Simulation summary

## hcp Fe, +0.75% equibiaxial strain in (112̄0)
LDA results
density of states within about 0.2 eV of the Fermi level: 1.154 states/eV per atom
mean Fermi velocity: 3.901 10⁵ m/s
energy relative to the unstrained cell: 2.437 meV/atom
mean in-plane stress, positive in tension: 5.438 GPa

## YRhInAl4 in P4/mmm
MS-B86bl results
density of states within about 0.2 eV of the Fermi level: 0.257 states/eV per atom

## BaPt2BAs in I4mm
HSEsol results
density of states within about 0.2 eV of the Fermi level: 0.272 states/eV per atom

## Al₂BaPtZn in No. 107
r2SCAN+D3(BJ)-ATM results
density of states within about 0.2 eV of the Fermi level: 0.620 states/eV per atom

## L12 Rh₃Zr
HSE03 results
density of states within about 0.2 eV of the Fermi level: 0.614 states/eV per atom
mean Fermi velocity: 5.828 10⁵ m/s

## CoBi2O6 in P-31m, +2.4% uniaxial strain along [0001]
HLE17 results
density of states within about 0.2 eV of the Fermi level: 0.164 states/eV per atom
spin polarisation near the Fermi level: -96.10 %
largest spin moment on one atom: 2.669 μB

## NiSeTe in No. 31, with the lattice vectors of PdTeSe
r2SCAN+SOC results
density of states within about 0.2 eV of the Fermi level: 0.616 states/eV per atom

## AgIn₄Ni in No. 123, 1.5 GPa
HISS results
density of states within about 0.2 eV of the Fermi level: 0.263 states/eV per atom

## B20 NiSi in No. 198, [111] axis strained by +2.4%, remaining dimensions unchanged
HSE06 results
density of states within about 0.2 eV of the Fermi level: 0.251 states/eV per atom
energy relative to the unstrained cell: 5.893 meV/atom
uniaxial stress, positive in tension: 6.600 GPa

## Tl2Au2Se3S in Amm2
r2SCAN results
density of states within about 0.2 eV of the Fermi level: 0.051 states/eV per atom

## AgCa₆Pt in No. 38, +0.75% axial strain in the [010] direction
r2SCAN+SOC results
density of states within about 0.2 eV of the Fermi level: 0.703 states/eV per atom
energy relative to the unstrained cell: 0.109 meV/atom
uniaxial stress, positive in tension: 0.202 GPa

## Ag₄CaZn₂ in No. 139
r2SCAN+SOC results
density of states within about 0.2 eV of the Fermi level: 0.338 states/eV per atom

## TiCd2 in P4/nmm
LDA (VWN) results
remark: doubtful
density of states within about 0.2 eV of the Fermi level: 0.648 states/eV per atom

## blue gold (AuIn₂), +0.8% axial strain in the [111] direction
HISS results
density of states within about 0.2 eV of the Fermi level: 0.290 states/eV per atom
mean Fermi velocity: 14.20 10⁵ m/s
energy relative to the unstrained cell: 0.556 meV/atom
uniaxial stress, positive in tension: 0.786 GPa

## AuBiPb in No. 216
PBEsol+SOC results
density of states within about 0.2 eV of the Fermi level: 0.396 states/eV per atom
mean Fermi velocity: 6.524 10⁵ m/s
shear modulus (Hill average): 10.60 GPa
Young's modulus (Hill average): 30.15 GPa
elastic constant C11: 98.58 GPa
elastic constant C12: 48.56 GPa

## HfMoNiSi₂ in No. 119, with the lattice vectors of HfCoNiSi₂
LDA (VWN) results
density of states within about 0.2 eV of the Fermi level: 0.712 states/eV per atom

## InAl4N2As3 in R3m
r2SCAN results
density of states within about 0.2 eV of the Fermi level: 0.064 states/eV per atom

## AlCuNi₂ in No. 47
HSE06 results
density of states within about 0.2 eV of the Fermi level: 0.228 states/eV per atom
mean Fermi velocity: 8.739 10⁵ m/s

## TiCoSi in P4/nmm, at 15 GPa
LDA results
density of states within about 0.2 eV of the Fermi level: 0.796 states/eV per atom

## AgAl₂CoLa in No. 123, with the lattice vectors of MgLaCoAl₂
r2SCAN results
density of states within about 0.2 eV of the Fermi level: 0.438 states/eV per atom
spin polarisation near the Fermi level: -3.45 %
largest spin moment on one atom: 0.839 μB

## CuTaTi in No. 129
rVV10 results
density of states within about 0.2 eV of the Fermi level: 0.977 states/eV per atom

## C₂Ge₃Pb₃ in No. 8
MS0 results
density of states within about 0.2 eV of the Fermi level: 0.294 states/eV per atom

## Al₂CaZn₂ in No. 123
r2SCAN results
density of states within about 0.2 eV of the Fermi level: 0.262 states/eV per atom
Drude plasma energy (mean over directions): 6.110 eV
Drude plasma energy (in the basal plane): 6.476 eV
Drude plasma energy (along c): 5.301 eV
resistivity times mean free path, ρλ (mean over directions): 13.68 10⁻¹⁶ Ω m²
resistivity times mean free path, ρλ (in the basal plane): 12.25 10⁻¹⁶ Ω m²

## ScNiZn4 in P-6m2
PBEsol results
density of states within about 0.2 eV of the Fermi level: 0.508 states/eV per atom
shear modulus (Hill average): 59.01 GPa
Young's modulus (Hill average): 151.0 GPa
elastic constant C11: 185.4 GPa
elastic constant C12: 80.63 GPa
elastic constant C13: 67.69 GPa

## PtCdAg2 in P-6m2
r2SCAN results
density of states within about 0.2 eV of the Fermi level: 0.351 states/eV per atom
mean Fermi velocity: 9.289 10⁵ m/s
Drude plasma energy (mean over directions): 6.902 eV
Drude plasma energy (in the basal plane): 7.500 eV
Drude plasma energy (along c): 5.517 eV
resistivity times mean free path, ρλ (mean over directions): 10.11 10⁻¹⁶ Ω m²

## IrO₄Pd in No. 65, +1.5% equibiaxial strain in (001)
AM05 results
density of states within about 0.2 eV of the Fermi level: 0.830 states/eV per atom
largest spin moment on one atom: 0.000 μB

## AlCa₃O in No. 221
r2SCAN results
density of states within about 0.2 eV of the Fermi level: 0.657 states/eV per atom
Drude plasma energy (mean over directions): 3.741 eV
resistivity times mean free path, ρλ (mean over directions): 15.54 10⁻¹⁶ Ω m²

## AsTaY in No. 139, +2.25% biaxial strain in (001), no Poisson relaxation
HSEsol results
remark: doubtful: the k-mesh, or the interpolation on it, may be too coarse
density of states within about 0.2 eV of the Fermi level: 0.519 states/eV per atom

## CdInLa₂ in No. 123
HISS results
density of states within about 0.2 eV of the Fermi level: 0.723 states/eV per atom
mean Fermi velocity: 2.956 10⁵ m/s

## Y4P3Sb in Cmmm
PBEsol results
density of states within about 0.2 eV of the Fermi level: 0.131 states/eV per atom

## ScAgPdIn in F-43m
r2SCAN results
density of states within about 0.2 eV of the Fermi level: 0.517 states/eV per atom
mean Fermi velocity: 5.498 10⁵ m/s

## Au₂RuY₃ in No. 123
WC results
density of states within about 0.2 eV of the Fermi level: 0.615 states/eV per atom